Q: What does rigid-ion Morse (force field) give for ZnZrO$_3$ (zinc zirconate) [R$\bar{3}$, #148] (remark: without LO-TO splitting)?
A: The highest zone-center phonon frequency is 787 cm⁻¹.